First-principles data

Task: estimate the r²SCAN+rVV10 result for ordered NiTe1.5Se0.5 in C2/m, #12.
Answer: C11 71.9 GPa, C12 28.3 GPa, C13 50.1 GPa, C22 143 GPa, C23 53.6 GPa and C33 91.4 GPa

Q: What does r²SCAN give for Ca3Ta2O8 in C2/c, #15?
A: The C44 is 48.7 GPa, the C55 is 65.7 GPa, the C66 is 45.9 GPa, the C15 is -23.8 GPa, the C25 is 18.5 GPa and the C35 is -1.5 GPa.

Q: What does r²SCAN give for SrIrP in P213, #198?
A: The C11 is 140 GPa, the C12 is 92.7 GPa and the C44 is 46.7 GPa.

Q: What does r²SCAN give for MgCrIr2 in P4/mmm?
A: The C11 is 291 GPa, the C12 is 169 GPa, the C13 is 137 GPa, the C33 is 277 GPa, the C44 is 151 GPa and the C66 is 146 GPa.